DFT results

When Ba3Fe2PbO9 in P-3m1 is calculated with HSE06, the net magnetic moment μ is 0.53 μ_B/atom. We ran HSEsol on the (100) surface of HgS in Pmn21 (9.6 Å film) and found that its spectral absorptance of the suspended film at a wavelength of 589 nm is 2.812 % and its spectral absorptance of the suspended film at a wavelength of 193 nm is 15.40 %. We ran PBEsol on IrRhNi2Al4 in P4/mmm and found that its C33 is 243.1 GPa, its C44 is 128.0 GPa, its Poisson's ratio (Voigt–Reuss–Hill average) is 0.306, its vL (polycrystal) is 6.070 km/s, its transverse sound velocity vt of the polycrystalline aggregate is 3.210 km/s and its θD from elastic constants is 460.0 K. When the (010) surface of AlZn₃Ca₂ in Cm (d_slab = 4.5 Å) is calculated with LDA, the density of electronic states g(E) within roughly 0.2 eV on either side of the Fermi level is 0.678 states/eV per atom. When a (101) thin film of IrTa (~11 Å slab cut parallel to {210} of the cubic parent structure, with Rh occupying the outermost Ir sites) is calculated with HSE06, the calculated band gap is 0.00 eV. When Al₃Ag₂La₂ in C2/m is calculated with r2SCAN, the density of electronic states g(E) within roughly 0.4 eV on either side of the Fermi level is 0.591 states/eV per atom. When the (110) surface of Co₂La₆N in C2/m (d_slab = 14.9 Å) is calculated with BEEF-vdW, the electron work function is 2.74 eV. We ran WC on the (001) surface of Al₂Os in I4/mmm (d_slab = 4.1 Å) (remark: doubtful: it includes the strain energy of another functional's geometry) and found that its surface energy is 2.06 J m-2. We ran r2SCAN on Cu4Zn3 in R-3 and found that its a is 10.87 Å and its c is 5.047 Å. We ran PBEsol on InAg₈Au₂ in C2/m and found that its E_form is -0.05 eV atom⁻¹. When a neutral vacant Sn site (VSn) (site 2 of 2) in Sn₃Mg in I4/mmm (32-atom host supercell, Mg-rich regime) is calculated with AM05 (remark: doubtful: it includes the strain energy of another functional's geometry), the formation energy E_f is 0.50 eV. We ran HSE06+D3(BJ) on ReWS₃Se in Cm and found that its density of electronic states g(E) within roughly 0.2 eV on either side of the Fermi level is 0.341 states/eV per atom. When AlNi₄ in I4/m is calculated with HSE06, the density of electronic states g(E) within roughly 0.2 eV on either side of the Fermi level is 0.521 states/eV per atom. When Y4Hf4Zn7Cd in C2/m (far pair) is calculated with HSE06, the density of electronic states g(E) within roughly 0.4 eV on either side of the Fermi level is 0.476 states/eV per atom. We ran r2SCAN on the (112̄0) surface of AlWN₂ in P3m1 (d_slab = 4.5 Å) and found that its calculated direct band gap is 0.374 eV. When InGaPSb in P3m1 is calculated with r2SCAN+D3(BJ), the density of electronic states g(E) within roughly 0.4 eV on either side of the Fermi level is 0.127 states/eV per atom.